| Crystal | Symmetry | System | Functional | Remark | Result |
|---|---|---|---|---|---|
| Pb2HfTiO6 | I4mm | -1% biaxial strain in the (100) plane | RPBE | - | orientationally averaged effective hole mass (harmonic average) 0.515 m_0 |
| Sc7InN8 | R-3m | sheared by +2.25% between the [0001] and [1-100] axes | GGA-PBE | doubtful: the gap is so narrow that the bands may be inverted | orientationally averaged effective hole mass (harmonic average) 0.396 m_0 |
| LiBiHf2O6 | I-42m | at p = 16 GPa | GGA-PBEsol | doubtful | orientationally averaged effective hole mass (harmonic average) 0.922 m_0 |
| GeSiO3 | Amm2 | - | PW91 | doubtful | orientationally averaged effective hole mass (harmonic average) 1.364 m_0 |
| InAlO3 | R3c | - | GGA-PBE | - | orientationally averaged effective hole mass (harmonic average) 2.648 m_0 |
| In4TeSe2S | - | 2D form | WC | - | orientationally averaged effective hole mass (harmonic average) 0.253 m_0 |
| GeSnO2 | P4mm | - | GGA-PBE | - | orientationally averaged effective hole mass (harmonic average) 1.142 m_0 |
| Na4Br3Cl | Pm-3m | at p = 1 GPa | DFT-LDA | - | orientationally averaged effective hole mass (harmonic average) 0.936 m_0 |
| BaSrHf2O6 | Pmm2 | - | GGA-PBE | doubtful | orientationally averaged effective hole mass (harmonic average) 1.268 m_0 |
| Ba2YCu5S6 | C2/m | ε_biax = +1.5% in the (100) plane, all other strains zero | GGA-PBE | - | orientationally averaged effective hole mass (harmonic average) 0.786 m_0; energy relative to the unstrained structure 3.857 meV per atom; average in-plane stress (σ_xx + σ_yy)/2 (tensile > 0) 2.097 GPa |
| Pb2ZrTiO6 | Pmm2 | (001) in-plane biaxial strain of -2.25% | GGA-PBE | doubtful | orientationally averaged effective hole mass (harmonic average) 0.555 m_0 |
| Hf2TiGeO8 | P2 | +1.5% uniaxial strain along [001], other dimensions held | r²SCAN | doubtful | orientationally averaged effective hole mass (harmonic average) 2.903 m_0 |